Compound, Symmetry, System, Functional, Result, expt.
LiCo2Ge, No. 225, -, r2SCAN, mass per unit volume 7.61 g/cm³; signed distance to the hull of all other phases (positive above) 95 meV atom⁻¹; E_coh 3.80 eV/atom; total density of states (TDOS) at EF 0.33 per eV per atom, -
Zr11TiGe2N4Te2, No. 25, -, r2SCAN, mass per unit volume 7.24 g/cm³; signed distance to the hull of all other phases (positive above) 41 meV atom⁻¹; E_coh 6.18 eV/atom; total density of states (TDOS) at EF 0.34 per eV per atom, -
Ba2ScIrO3, No. 63, -, r2SCAN, mass per unit volume 7.05 g/cm³; signed distance to the hull of all other phases (positive above) 128 meV atom⁻¹; E_coh 5.95 eV/atom; total density of states (TDOS) at EF 0.14 per eV per atom, -
Ag3ScIn2Te6, I-42d, -, r2SCAN+rVV10, mass per unit volume 5.63 g/cm³; signed distance to the hull of all other phases (positive above) 65 meV atom⁻¹; E_coh 3.28 eV/atom, -
Hg2AsCl, No. 51, -, r2SCAN+rVV10, mass per unit volume 7.66 g/cm³; signed distance to the hull of all other phases (positive above) 30 meV atom⁻¹; E_coh 1.82 eV/atom, -
barium thiosilicate, No. 62, -, r2SCAN+rVV10, mass per unit volume 3.94 g/cm³; signed distance to the hull of all other phases (positive above) -36 meV atom⁻¹; E_coh 5.00 eV/atom, "density 3.88 g/cm³ (orthorhombic, direct density measurement)"
LaNiSn2, Cmcm, -, r2SCAN, mass per unit volume 7.67 g/cm³; signed distance to the hull of all other phases (positive above) -24 meV atom⁻¹; E_coh 4.47 eV/atom; total density of states (TDOS) at EF 0.47 per eV per atom, -
CsAlTeS, No. 9, -, r2SCAN+rVV10, mass per unit volume 3.73 g/cm³; signed distance to the hull of all other phases (positive above) 16 meV atom⁻¹; E_coh 3.79 eV/atom, -
TaNb2Re3, Pm, -, r2SCAN, mass per unit volume 15.56 g/cm³; signed distance to the hull of all other phases (positive above) 188 meV atom⁻¹; E_coh 7.46 eV/atom; total density of states (TDOS) at EF 0.61 per eV per atom, -
Ag4Mg13In2GeTe20, No. 82, -, r2SCAN+rVV10, mass per unit volume 4.51 g/cm³; E_coh 3.10 eV/atom, -
Sc11Hg4B20, P-6m2, -, r2SCAN, mass per unit volume 6.06 g/cm³; signed distance to the hull of all other phases (positive above) 17 meV atom⁻¹; E_coh 5.65 eV/atom; total density of states (TDOS) at EF 0.34 per eV per atom, -
copper(I) vanadate, No. 161, -, r2SCAN+U, mass per unit volume 5.08 g/cm³; signed distance to the hull of all other phases (positive above) 76 meV atom⁻¹, -
Ni2Pd4AgAu3, No. 51, -, r2SCAN+rVV10, mass per unit volume 13.92 g/cm³; signed distance to the hull of all other phases (positive above) 29 meV atom⁻¹; E_coh 4.28 eV/atom; total density of states (TDOS) at EF 0.49 per eV per atom, -
Y13N15, P4/nmm, -, r2SCAN, mass per unit volume 5.33 g/cm³; signed distance to the hull of all other phases (positive above) 24 meV atom⁻¹; E_coh 6.28 eV/atom, -
CuAlSi2P4, I-4, -, r2SCAN, mass per unit volume 3.05 g/cm³; signed distance to the hull of all other phases (positive above) -9 meV atom⁻¹; E_coh 4.21 eV/atom, -
YCuOTe, No. 129, -, r2SCAN, mass per unit volume 6.60 g/cm³; signed distance to the hull of all other phases (positive above) 42 meV atom⁻¹; E_coh 5.30 eV/atom, -
NaSrBi2Se4, No. 119, -, r2SCAN+rVV10, mass per unit volume 6.29 g/cm³; signed distance to the hull of all other phases (positive above) 68 meV atom⁻¹; E_coh 3.41 eV/atom; total density of states (TDOS) at EF 0.23 per eV per atom, -
BaTb2O4, P21/m, no spin, r2SCAN, mass per unit volume 7.77 g/cm³, -
HfTa, No. 129, -, r2SCAN, mass per unit volume 14.80 g/cm³; E_coh 7.06 eV/atom; total density of states (TDOS) at EF 1.452 per eV per atom, -
Hf3SiO8, No. 121, -, r2SCAN, mass per unit volume 9.07 g/cm³; signed distance to the hull of all other phases (positive above) 58 meV atom⁻¹; E_coh 7.44 eV/atom, -
Co5Ga3, No. 65, -, r2SCAN, mass per unit volume 9.03 g/cm³; signed distance to the hull of all other phases (positive above) 4 meV atom⁻¹; E_coh 4.16 eV/atom; total density of states (TDOS) at EF 0.27 per eV per atom, -
lead dioxide, No. 58, -, r2SCAN, mass per unit volume 9.36 g/cm³; signed distance to the hull of all other phases (positive above) -38 meV atom⁻¹; E_coh 3.76 eV/atom, "PbO2 (P42/mnm): cohesive energy 970.7 kJ/mol (standard enthalpy of atomisation at 298 K); PbO2 (plattnerite (tetragonal), P42/mnm): density 9.4 g/cm³"
thallium cadmium chloride, No. 62, -, r2SCAN+rVV10, mass per unit volume 5.31 g/cm³; signed distance to the hull of all other phases (positive above) 26 meV atom⁻¹; E_coh 2.88 eV/atom, TlCdCl3 (phase not stated): density 5.31 g/cm³
CdBrCl, Pnma, -, r2SCAN+rVV10, mass per unit volume 4.78 g/cm³; signed distance to the hull of all other phases (positive above) 12 meV atom⁻¹; E_coh 2.58 eV/atom, -